Simulation summary

| crystal | symmetry | system | method | remark | result |
|---|---|---|---|---|---|
| α-quartz SiO₂ | #154 | Sn-for-Si substitution paired with a Zr-for-Si substitution, charge +1, spin 1/2, about C1 symmetry, nucleus: O with 1 Sn at 2.01 Å and 1 Zr at 2.33 Å, with the most spin | r2SCAN on HSE06 geometries | - | ¹⁷O quadrupole coupling constant -13.2 MHz; net unpaired spin inside the atomic Voronoi polyhedron 0.892 electrons |
| beta-Ga₂O₃ | - | N-for-O substitution paired with a Zn-for-Ga substitution, charge +3, spin 1/2, on the Ga site with 4 O at a mean 1.84 Å and the O site with 3 Ga at a mean 1.91 Å, about Cs symmetry, nucleus: O with 1 N at 1.36 Å and 2 Ga at 1.97 to 2.25 Å, 1.36 Å from the atom with the most spin, mean of 2 alike | r2SCAN on HSE06 geometries | - | ¹⁷O quadrupole coupling constant -11.5 MHz; net unpaired spin inside the atomic Voronoi polyhedron 0.116 electrons |
| hexagonal La₂O₃ | #164 | Ge-for-La substitution paired with an O-site vacancy, charge 0, spin 1/2, on the O site with 4 La at a mean 2.39 Å, about Cs symmetry, nucleus: O with 1 Ge at 1.91 Å and 3 La at 2.49 to 2.64 Å, 1.91 Å from the atom with the most spin, mean of 2 alike | r2SCAN on HSE06 geometries | this charge is never the stable one | ¹⁷O quadrupole coupling constant -3.64 MHz; net unpaired spin inside the atomic Voronoi polyhedron 0.052 electrons |
| monoclinic ZrO2 | P21/c | Si on Zr's site next to a vacancy of O, charge +1, spin 1/2, on the O site with 3 Zr at a mean 2.09 Å, about C1 symmetry, nucleus: O with 1 Si at 1.68 Å and 2 Zr at 2.20 to 2.24 Å, 3.78 Å from the atom with the most spin | r2SCAN on HSE06 geometries | this charge is never the stable one | ¹⁷O quadrupole coupling constant -4.07 MHz; net unpaired spin inside the atomic Voronoi polyhedron 0.017 electrons |
| HfSiO₄ | #141 | Al-for-Si substitution paired with a F-for-O substitution, charge -1, spin 1/2, about Cs symmetry, nucleus: O with 1 Si at 1.60 Å and 2 Hf at 2.18 to 2.19 Å, 2.18 Å from the atom with the most spin, mean of 2 alike | DD-PBE0 on HSE06 geometries | this charge is never the stable one; the sign means little, as η is near 1 | ¹⁷O quadrupole coupling constant 2.74 MHz |
| B1 MgO | - | Ga-for-Mg substitution paired with a Mg-site vacancy, charge +1, spin 1, about C2v symmetry, nucleus: O with 5 Mg at 2.02 to 2.06 Å, 3.06 Å from the atom with the most spin, mean of 2 alike | r2SCAN on HSE06 geometries | - | ¹⁷O quadrupole coupling constant -0.66 MHz; net unpaired spin inside the atomic Voronoi polyhedron 0.102 electrons |
| cubic Y₂O₃ | #206 | Si-for-Y substitution, charge 0, spin 1/2, on the Y site with 6 O at a mean 2.28 Å, about C1 symmetry, nucleus: O with 4 Y at 2.23 to 2.30 Å, 4.26 Å from the atom with the most spin, mean of 2 alike | r2SCAN on HSE06 geometries | this charge is never the stable one | ¹⁷O quadrupole coupling constant -1.07 MHz; net unpaired spin inside the atomic Voronoi polyhedron 0.063 electrons |
| rutile TiO₂ | - | Y-for-Ti substitution, charge 0, spin 1/2, about C1 symmetry, nucleus: O with 3 Ti at 1.94 to 2.00 Å, 2.76 Å from the atom with the most spin | DD-PBE0 on HSE06 geometries | the sign means little, as η is near 1 | ¹⁷O quadrupole coupling constant 1.47 MHz |
| ordered Hf₀.₅Zr₀.₅O₂ | #7 | Mn-for-Hf substitution, polar orthorhombic phase, Hf and Zr in alternate (001) planes, charge +1, spin 2, about C1 symmetry, nucleus: O with 1 Mn at 1.87 Å and 2 Zr at 2.07 to 2.22 Å, 1.87 Å from the atom with the most spin | r2SCAN on HSE06 geometries | a state with opposed spins is lower; the ground state is unsure | ¹⁷O quadrupole coupling constant -4.54 MHz; net unpaired spin inside the atomic Voronoi polyhedron 0.034 electrons |
| theta-Al₂O₃ | - | Mg-for-Al substitution paired with a Si-for-Al substitution, charge +1, spin 1/2, on the Al site with 4 O at a mean 1.77 Å and the Al site with 6 O at a mean 1.93 Å, about C1 symmetry, nucleus: O with 2 Al at 1.83 to 1.96 Å and 1 Mg at 2.12 Å, with the most spin | r2SCAN on HSE06 geometries | HSE06, which gave the structure, may spread the hole too far | ¹⁷O quadrupole coupling constant -9.33 MHz; net unpaired spin inside the atomic Voronoi polyhedron 0.585 electrons |
| polar orthorhombic HfO₂ | #29 | La-for-Hf substitution paired with a Mg-for-Hf substitution, charge 0, spin 1/2, about C1 symmetry, nucleus: O with 2 Hf at 2.03 Å and 1 La at 2.37 Å, 2.54 Å from the atom with the most spin | DFT-HSE06 | the electron may be partly the host's own; the sign means little, as η is near 1 | ¹⁷O quadrupole coupling constant 1.01 MHz; asymmetry of the EFG tensor 0.93 |
| tetragonal TiSrO₃ | #140 | Al-for-Ti substitution paired with a H interstitial, charge +1, spin 1/2, about C1 symmetry, nucleus: O with 1 H at 1.82 Å, 1 Al at 1.89 Å, 1 Ti at 2.22 Å and 3 Sr at 2.71 to 2.86 Å, 2.37 Å from the atom with the most spin | r2SCAN on HSE06 geometries | some of the distortion may be the host's own | ¹⁷O quadrupole coupling constant -5.87 MHz; net unpaired spin inside the atomic Voronoi polyhedron 0.390 electrons |
| bixbyite In₂O₃ | #206 | Tc-for-In substitution, charge +3, spin 1/2, on the In site with 6 O at a mean 2.19 Å, about C2 symmetry, nucleus: O with 1 Tc at 1.85 Å and 3 In at 2.34 to 2.42 Å, 1.85 Å from the atom with the most spin, mean of 2 alike | r2SCAN on HSE06 geometries | - | ¹⁷O quadrupole coupling constant 3.43 MHz; net unpaired spin inside the atomic Voronoi polyhedron 0.085 electrons |
| α-quartz GeO2 | P3121 | N on O's site next to interstitial H, charge +1, spin 1/2, about C1 symmetry, nucleus: O with 2 Ge at 1.73 to 1.75 Å, 2.77 Å from the atom with the most spin | r2SCAN on HSE06 geometries | - | ¹⁷O quadrupole coupling constant -7.15 MHz; net unpaired spin inside the atomic Voronoi polyhedron 0.031 electrons |
| Si₂N₂O | #36 | B-for-Si substitution paired with an O-on-N antisite defect, charge -1, spin 1/2, about C1 symmetry, nucleus: O with 2 Si at 1.60 to 1.64 Å, 2.92 Å from the atom with the most spin | r2SCAN on HSE06 geometries | this charge is never the stable one | ¹⁷O quadrupole coupling constant -4.89 MHz; net unpaired spin inside the atomic Voronoi polyhedron 0.074 electrons |